formula & symmetry & case & functional & remark & result \\
\hline
α-quartz silica & - & Zr dopant on a Si site adjacent to the H interstitial (Zr_Si–H_i), lowest-energy configuration for each charge state & r2SCAN & not checked against measurements & lowest diagonal component of the elastic dipole tensor in its principal axes, for charge state -1 and a Fermi level at the valence band edge (positive if it swells the crystal) 2.7 eV; intermediate principal double-force moment of the defect (elastic dipole, positive = expansive), charge -1, Fermi level at the top of the valence band 7.6 eV; elastic dipole tensor, max. principal value (q = -1, E_F at VBM, > 0 for expansion) 11.1 eV \\
corundum (alumina) & - & La dopant on an Al site (La_Al), lowest-energy configuration for each charge state & DD-r2SCAN & not checked against measurements & lowest principal value of the force dipole tensor at defect charge q = 0 (positive when it dilates the crystal) 19.5 eV; intermediate principal elastic dipole component, charge 0 (sign convention: positive = expansive) 37.6 eV; elastic dipole tensor, max. principal value (q = 0, > 0 for expansion) 37.6 eV \\
zinc-blende GaAs & F-43m & Si on As's site next to a vacancy of As, in its lowest form at each charge & HSE06 & - & lowest diagonal component of the elastic dipole tensor in its principal axes, for charge state +2 and a Fermi level at the valence band edge (positive if it swells the crystal) 8.9 eV; intermediate principal double-force moment of the defect (elastic dipole, positive = expansive), charge +2, Fermi level at the top of the valence band 10.1 eV; elastic dipole tensor, max. principal value (q = +2, E_F at VBM, > 0 for expansion) 10.5 eV \\
HZO & Pc & F dopant on an O site adjacent to a Ti dopant on a Hf site (F_O–Ti_Hf), ordered phase of the alloy, minimum-energy defect configuration at each q & r2SCAN & the supercell may bias an open shell's anisotropy; not checked against measurements & lowest principal value of the force dipole tensor at defect charge q = 0 (positive when it dilates the crystal) -4.1 eV; intermediate principal elastic dipole component, charge 0 (sign convention: positive = expansive) -1.2 eV; elastic dipole tensor, max. principal value (q = 0, > 0 for expansion) 0.3 eV \\
4H-silicon carbide & P6_3mc & Ti dopant on a Si site adjacent to a C vacancy (Ti_Si–V_C), lowest-energy configuration for each charge state & HSE06 & not checked against measurements & lowest diagonal component of the elastic dipole tensor in its principal axes, for charge state +1 and a Fermi level at the valence band edge (positive if it swells the crystal) -2.5 eV; intermediate principal double-force moment of the defect (elastic dipole, positive = expansive), charge +1, Fermi level at the top of the valence band -1.4 eV; elastic dipole tensor, max. principal value (q = +1, E_F at VBM, > 0 for expansion) 7.5 eV \\
monoclinic hafnium oxide & P2_1/c & C dopant on an O site adjacent to a Nb dopant on a Hf site (C_O–Nb_Hf), lowest-energy configuration for each charge state & HSE06 & the supercell may bias an open shell's anisotropy; not checked against measurements & lowest diagonal component of the elastic dipole tensor in its principal axes, for charge state +2 and a Fermi level at the valence band edge (positive if it swells the crystal) -3.1 eV; intermediate principal double-force moment of the defect (elastic dipole, positive = expansive), charge +2, Fermi level at the top of the valence band 2.2 eV; elastic dipole tensor, max. principal value (q = +2, E_F at VBM, > 0 for expansion) 5.6 eV \\
monoclinic zirconia & P2_1/c & Ga dopant on a Zr site adjacent to a N dopant on an O site (Ga_Zr–N_O), lowest-energy configuration for each charge state & HSE06 & not checked against measurements & lowest diagonal component of the elastic dipole tensor in its principal axes, for charge state +2 and a Fermi level at the valence band edge (positive if it swells the crystal) -1.8 eV; intermediate principal double-force moment of the defect (elastic dipole, positive = expansive), charge +2, Fermi level at the top of the valence band 4.3 eV; elastic dipole tensor, max. principal value (q = +2, E_F at VBM, > 0 for expansion) 7.1 eV \\
cubic yttrium oxide & Ia-3 & Zr dopant on an Y site adjacent to the O self-interstitial (Zr_Y–O_i), lowest-energy configuration for each charge state & DD-r2SCAN & not checked against measurements & lowest diagonal component of the elastic dipole tensor in its principal axes, for charge state -1 and a Fermi level at the valence band edge (positive if it swells the crystal) -2.5 eV; intermediate principal double-force moment of the defect (elastic dipole, positive = expansive), charge -1, Fermi level at the top of the valence band 0.8 eV; elastic dipole tensor, max. principal value (q = -1, E_F at VBM, > 0 for expansion) 3.2 eV \\
wurtzite gallium nitride & P6_3mc & Sc dopant on a Ga site adjacent to the H interstitial (Sc_Ga–H_i), lowest-energy configuration for each charge state & r2SCAN & not checked against measurements & lowest diagonal component of the elastic dipole tensor in its principal axes, for charge state -1 and a Fermi level at the valence band edge (positive if it swells the crystal) 9.2 eV; intermediate principal double-force moment of the defect (elastic dipole, positive = expansive), charge -1, Fermi level at the top of the valence band 10.1 eV; elastic dipole tensor, max. principal value (q = -1, E_F at VBM, > 0 for expansion) 13.5 eV \\
periclase (magnesium oxide) & - & Rh dopant on a Mg site (Rh_Mg), lowest-energy configuration for each charge state & HSE06 & the supercell may bias an open shell's anisotropy; not checked against measurements & lowest principal value of the force dipole tensor at defect charge q = 0 (positive when it dilates the crystal) 1.3 eV; intermediate principal elastic dipole component, charge 0 (sign convention: positive = expansive) 1.3 eV; elastic dipole tensor, max. principal value (q = 0, > 0 for expansion) 8.9 eV \\
silicon-I & - & Zn on a lattice site adjacent to the Fe interstitial (Zn_Si–Fe_i), lowest-energy configuration for each charge state & DD-r2SCAN & - & lowest diagonal component of the elastic dipole tensor in its principal axes, for charge state -1 and a Fermi level at the valence band edge (positive if it swells the crystal) 2.1 eV; intermediate principal double-force moment of the defect (elastic dipole, positive = expansive), charge -1, Fermi level at the top of the valence band 2.1 eV; elastic dipole tensor, max. principal value (q = -1, E_F at VBM, > 0 for expansion) 4.2 eV \\
hafnon (hafnium silicate) & - & P dopant on a Si site adjacent to an Y dopant on a Hf site (P_Si–Y_Hf), lowest-energy configuration for each charge state & HSEsol & not checked against measurements & lowest principal value of the force dipole tensor at defect charge q = 0 (positive when it dilates the crystal) 5.5 eV; intermediate principal elastic dipole component, charge 0 (sign convention: positive = expansive) 10.7 eV; elastic dipole tensor, max. principal value (q = 0, > 0 for expansion) 10.8 eV \\
BN & F-43m & Mg on B's site next to a vacancy of N, in its lowest form at each charge & r2SCAN & not checked against measurements & lowest diagonal component of the elastic dipole tensor in its principal axes, for charge state -1 and a Fermi level at the valence band edge (positive if it swells the crystal) 8.3 eV; intermediate principal double-force moment of the defect (elastic dipole, positive = expansive), charge -1, Fermi level at the top of the valence band 9.4 eV; elastic dipole tensor, max. principal value (q = -1, E_F at VBM, > 0 for expansion) 27.8 eV \\
w-aluminum nitride & - & Ti dopant on an Al site adjacent to a Zn dopant on an Al site (Ti_Al–Zn_Al), lowest-energy configuration for each charge state & r2SCAN & not checked against measurements & lowest diagonal component of the elastic dipole tensor in its principal axes, for charge state -1 and a Fermi level at the valence band edge (positive if it swells the crystal) 1.2 eV; intermediate principal double-force moment of the defect (elastic dipole, positive = expansive), charge -1, Fermi level at the top of the valence band 16.4 eV; elastic dipole tensor, max. principal value (q = -1, E_F at VBM, > 0 for expansion) 17.2 eV \\
cassiterite (tin dioxide) & - & Pd dopant on a Sn site (Pd_Sn), lowest-energy configuration for each charge state & HSEsol & the supercell may bias an open shell's anisotropy; not checked against measurements & lowest diagonal component of the elastic dipole tensor in its principal axes, for charge state +1 and a Fermi level at the valence band edge (positive if it swells the crystal) -7.8 eV; intermediate principal double-force moment of the defect (elastic dipole, positive = expansive), charge +1, Fermi level at the top of the valence band -7.8 eV; elastic dipole tensor, max. principal value (q = +1, E_F at VBM, > 0 for expansion) -4.1 eV \\